- w-aluminum nitride, Ti-Ga pair (Ti_Al–Ga_Al), charge 0, spin 1/2, about C1 symmetry, nucleus: Al with 4 N at 1.88 to 1.90 Å, 3.03 Å from the atom with the most spin: HSE06 (remark: the isotropic part lacks core polarization) principal ²⁷Al hyperfine value (smallest in size) 18.9 MHz, principal ²⁷Al hyperfine value (middle in size) 19.7 MHz, principal ²⁷Al hyperfine value (largest in size) 21.9 MHz